Simulation summary

[optB88-vdW] ordered Cs0.5Na0.5Br (P4/nmm), (001) in-plane biaxial strain of -0.75%: average electron effective mass = 0.35 m_e
[r2SCAN+D4] Al4CO4 (Cmc21), +1.5% uniaxial strain along [001], other dimensions held: average electron effective mass = 0.39 m_e
[r²SCAN] Ag2HgSiS2Se2 (C2): average electron effective mass = 0.16 m_e
[r²SCAN] SrTiV2O8 (P-3m1), (11-20) in-plane biaxial strain of +1.2%: average electron effective mass = 1.10 m_e
[r²SCAN] RbNiO6I (P312) (remark: doubtful: two programs disagree under PBEsol): average electron effective mass = 3.22 m_e
[r²SCAN] ScGe3O6H3 (R3m), at 6 GPa: average electron effective mass = 0.70 m_e
[r²SCAN] K2NaP (P6_3/mmc): average electron effective mass = 0.18 m_e
[PBEsol] t-HfO2, -0.8% [110] uniaxial strain: average electron effective mass = 0.84 m_e
[PBEsol] MgCN2 (R-3m), uniaxially strained by -3% along [0001], zero transverse strain: average electron effective mass = 0.97 m_e
[MN15-L] ordered KGaI0.5Br2.5 (P1) (remark: doubtful): average electron effective mass = 0.43 m_e
[AM05] CsHgTlCl6 (P312), +3% [11-20] uniaxial strain: average electron effective mass = 0.89 m_e
[r²SCAN] Cu2CdSiS2Se2 (C2): average electron effective mass = 0.16 m_e
[rVV10] C38H40Cl6N6O2S2 (P-1), at 2 GPa (remark: doubtful): average electron effective mass = 0.95 m_e
[PBEsol] Mg2CoAs2O8 (P-1) (remark: doubtful): average electron effective mass = 5.58 m_e
[PBEsol] ordered Mg0.1Cd0.3Zn0.6S (Pm): average electron effective mass = 0.16 m_e
[PBEsol] BaMg2Si2O7 (C2/c), -2% uniaxial strain along [100]: average electron effective mass = 0.42 m_e
[PBEsol] Ca4Ti3O10 (I4/mmm), at 10 GPa: average electron effective mass = 0.53 m_e
[optB88-vdW] SnS (P21/m): average electron effective mass = 0.21 m_e [expt.: SnS (Pnma): electron mass = 0.45 m_e (density-of-states, approximate)]
[r²SCAN] Al2Ti2O7 (C2/c), +2.25% uniaxial strain along [001] (remark: doubtful): average electron effective mass = 4.76 m_e
[PBEsol] MnNiS2O8 (P-3m1) (remark: doubtful): average electron effective mass = 4.28 m_e
[LDA] Mg2SnS4 (P-3m1): average electron effective mass = 0.23 m_e
[rVV10] Sn4H8N2S2 (C2/c), +2% biaxial strain in the (001) plane: average electron effective mass = 0.62 m_e
[mBJ] AgNa2AsS4 (Pmn2_1) (remark: doubtful: the result may have an error that comes from the set-up or the analysis): average electron effective mass = 1.07 m_e
[PBEsol] MgC2 (P42/mnm), +1.5% biaxial strain in the (110) plane, other dimensions held: average electron effective mass = 0.43 m_e
[BLYP] anti-La2O3-type Mg3N2, (11-20) in-plane biaxial strain of +1.5%: average electron effective mass = 0.17 m_e
[PBEsol] ordered In0.4Al0.6P (R3m), (0001) in-plane biaxial strain of +1%: average electron effective mass = 0.36 m_e
[LDA] C2N2O (Pbca): average electron effective mass = 1.10 m_e
[r²SCAN] ordered Al0.75Ga0.25O (C2) (remark: doubtful): average electron effective mass = 0.87 m_e
[HSE06] K2LiGaF6 (Fm-3m), at 2.5 GPa: average electron effective mass = 0.64 m_e
[GLLB-SC] ZrO2 (P4_2/nmc), shear strain of +1.5% between the [001] and [110] directions: average electron effective mass = 1.03 m_e
[r2SCAN+rVV10] C3H5ClN2O (P2_1/c): average electron effective mass = 1.92 m_e
[TPSS] Sr2BiSbO4BrCl (Pm): average electron effective mass = 0.93 m_e